Calculated properties

[constrained RPA (on PBEsol's bands without spin)] CuSe2O5 (C2/c): ratio of the intersite electron-transfer energy cost to the hopping-induced orbital broadening = 2.91, U_cRPA/W for the frontier d states = 3.35, partially screened Coulomb interaction U of the frontier d bands (cRPA) = 2.9 eV
[constrained RPA (on r2SCAN's bands without spin)] orthorhombic CaV2O5 (No. 59): ratio of the intersite electron-transfer energy cost to the hopping-induced orbital broadening = 2.38, U_cRPA/W for the frontier d states = 2.33, partially screened Coulomb interaction U of the frontier d bands (cRPA) = 2.9 eV
[constrained RPA (on PBEsol's bands without spin)] triclinic CuSe6Cl2 (No. 2): ratio of the intersite electron-transfer energy cost to the hopping-induced orbital broadening = 1.90, U_cRPA/W for the frontier d states = 1.56, partially screened Coulomb interaction U of the frontier d bands (cRPA) = 0.80 eV
[constrained RPA (on PBEsol's bands without spin)] stibivanite (VSb2O5) (No. 15): ratio of the intersite electron-transfer energy cost to the hopping-induced orbital broadening = 3.10, U_cRPA/W for the frontier d states = 3.73, partially screened Coulomb interaction U of the frontier d bands (cRPA) = 2.8 eV
[constrained RPA (on PBEsol's bands without spin)] monoclinic KCu2H3O2(SeO4)2 (No. 12): ratio of the intersite electron-transfer energy cost to the hopping-induced orbital broadening = 5.18, U_cRPA/W for the frontier d states = 5.50, partially screened Coulomb interaction U of the frontier d bands (cRPA) = 2.7 eV